amorphous GeSe (atomic ratio Ge:Se = 24:76) | r2SCAN with HSE06's shift (remark: a learned potential made the glass) | refractive index at 1550 nm 2.428